Calculated properties

diamond cubic Si, Au-N pair (AuSi–NSi), charge -1, spin 1/2, about Cs symmetry, nucleus: Si with 3 Si at 2.31 to 2.34 Å and 1 Au at 2.36 Å, 2.36 Å from the atom with the most spin; PBEsol on HSE06 geometries (remark: rough, as it's sensitive to the k-mesh; the isotropic part lacks core polarization); isotropic hyperfine interaction with the ²⁹Si nucleus 11.5 MHz; ²⁹Si anisotropic HFCC A_aniso (A∥ = A_iso + 2A_aniso) 0.32 MHz